* free-standing (100)-cut membrane of rutile-structured TiO2 (P42/mnm) comprising 6 cationic layers, 2×2 slab model with a 54 Å² cross section, 3 HCl added to each of its two faces: r2SCAN+rVV10 (remark: not checked against measurements; these methods wrongly put other TiO2 phases below rutile) energy above the bulk rutile polymorph (P42/mnm) plus free HCl at 0 K 74.1 meV per cation